First-principles data

triclinic Na4NpO4(OH)3·2H2O [P-1] by r²SCAN => nearest neighbours (O–H) 0.97 Å, nearest neighbours (Np–O) 1.89 Å, nearest neighbours (Na–O) 2.31 Å
rhombohedral MnPb2LiO6 [R3] by r²SCAN => nearest neighbours (Mn–O) 1.86 Å, nearest neighbours (Li–O) 2.02 Å, nearest neighbours (Pb–O) 2.16 Å
tetragonal Al6CuCa [P4/mmm] by r²SCAN => nearest neighbours (Cu–Al) 2.52 Å, nearest neighbours (Al–Al) 2.56 Å, nearest neighbours (Ca–Al) 3.22 Å
Mo2Cr4Al3C3 [C2/c] by r²SCAN => nearest neighbours (Cr–C) 1.97 Å, nearest neighbours (Mo–C) 2.09 Å, nearest neighbours (Cr–Al) 2.64 Å
V6AlSb [Pm-3] by r²SCAN => nearest neighbours (V–V) 2.29 Å, nearest neighbours (V–Al) 2.68 Å, nearest neighbours (V–Sb) 2.74 Å
monoclinic Pd4TiHf2As4 [Pm] by r²SCAN => nearest neighbours (Pd–As) 2.44 Å, nearest neighbours (Hf–As) 2.64 Å, nearest neighbours (Ti–As) 2.66 Å
tetragonal Ga4IrRu2 [I4/mmm] by r²SCAN => nearest neighbours (Ir–Ga) 2.57 Å, nearest neighbours (Ru–Ga) 2.57 Å
FeBeSi [I4mm] by r²SCAN => nearest neighbours (Fe–Be) 2.28 Å, nearest neighbours (Fe–Si) 2.33 Å
CuZn(SeO3)2 [P21/c] by r2SCAN+U => nearest neighbours (Se–O) 1.71 Å, nearest neighbours (Zn–O) 1.94 Å, nearest neighbours (Cu–O) 1.98 Å
SrZnZr2N4 [Cmcm] by r²SCAN => nearest neighbours (Zn–N) 1.97 Å, nearest neighbours (Zr–N) 2.12 Å, nearest neighbours (Sr–N) 2.54 Å
RbRe3Br10 [C2/m] by r2SCAN+rVV10 => nearest neighbours (Re–Re) 2.42 Å, nearest neighbours (Re–Br) 2.43 Å, nearest neighbours (Rb–Br) 3.32 Å
orthorhombic AgNa2KBr4 [Cmcm] by r2SCAN+rVV10 => nearest neighbours (Ag–Br) 2.65 Å, nearest neighbours (Na–Br) 2.91 Å, nearest neighbours (K–Br) 3.24 Å
tetragonal Ga2Ag5Ca2 [P4/mmm] by r²SCAN => nearest neighbours (Ga–Ga) 2.50 Å, nearest neighbours (Ag–Ga) 2.60 Å, nearest neighbours (Ag–Ag) 3.04 Å, nearest neighbours (Ca–Ag) 3.04 Å, nearest neighbours (Ca–Ga) 3.38 Å
monoclinic PdBa5I4 [C2/m] by r2SCAN+rVV10 => nearest neighbours (Ba–Pd) 3.00 Å, nearest neighbours (Ba–I) 3.50 Å
monoclinic C16H12CoN2O6 [P21/c] by r2SCAN+rVV10 => nearest neighbours (H–O) 0.98 Å, nearest neighbours (H–C) 1.08 Å, nearest neighbours (N–C) 1.16 Å, nearest neighbours (C–O) 1.25 Å, nearest neighbours (C–C) 1.38 Å, nearest neighbours (Co–O) 2.02 Å
monoclinic LaOHBr2 [P21/m] by r2SCAN+rVV10 => nearest neighbours (O–H) 0.97 Å, nearest neighbours (La–O) 2.33 Å, nearest neighbours (H–Br) 2.34 Å, nearest neighbours (O–Br) 3.14 Å